First-principles data

Mg4Rh5Ga (space group P4/mmm) by r2SCAN => bare plasma frequency ωpl 6.12 eV, rms band velocity at the Fermi level 7.23 ×10⁵ m/s, λ × ρ0 9.73 ×10⁻¹⁶ Ω m², ωp,min 4.95 eV, maximum Drude plasma frequency 6.63 eV, ρλ product along the best axis 8.28 ×10⁻¹⁶ Ω m²
LaMgCoGa2 (space group P4/mmm) by r2SCAN => principal EFG component Vzz at the La site -0.96 ×10²¹ V/m², electric field gradient asymmetry η at the lanthanum nucleus 0.00, absolute value of eQV_zz/h at the lanthanum nucleus 4.76 MHz, position of the highest-frequency peak in the lanthanum NQR spectrum 1.02 MHz, principal EFG component Vzz at the Mg site -2.91 ×10²¹ V/m², electric field gradient asymmetry η at the magnesium nucleus 0.00
In2CrWO8 (space group Cmmm) by r²SCAN+U => ΔE_hull 73 meV atom⁻¹, calculated density 7.02 g/cm^3
VMnIrGa (space group I-4m2) by r2SCAN => n(V 3d) per atom summed over filled states 3.9, occupied V 3d band centre relative to EF -2.12 eV, n(Mn 3d) per atom summed over filled states 5.7, occupied Mn 3d band centre relative to EF -2.78 eV, n(Ir 5d) per atom summed over filled states 8.0, occupied Ir 5d band centre relative to EF -3.46 eV
CaAg8Bi3 (space group P3m1) by r2SCAN => hyperbolic bandwidth 0.00 eV, mean ε2 over 800–2500 nm (interband only, no Drude term) 45
Y2CoAlO6 (space group P21/c) by r²SCAN+U => CBM effective mass 3.70 m_0
Sc3Au4Zn2Ga2 (space group P-3m1) by r2SCAN (remark: elastically unstable) => elastic constant C11 180 GPa, elastic constant C12 99.0 GPa, elastic constant C13 72.5 GPa, elastic constant C33 89.4 GPa, elastic constant C44 -24.9 GPa, elastic constant C14 -1.6 GPa
Cd2ZnSe2S (space group Cmc21) by r²SCAN+rVV10 shifted to the HSE06 gap => refractive index extrapolated to infinite wavelength 2.42, electronic dielectric constant 5.84, n at 589 nm 2.69, static electronic birefringence 0.016, optical anisotropy Δn (589 nm) 0.050, optical absorption edge at 1 μm⁻¹ (direct transitions only) 2.09 eV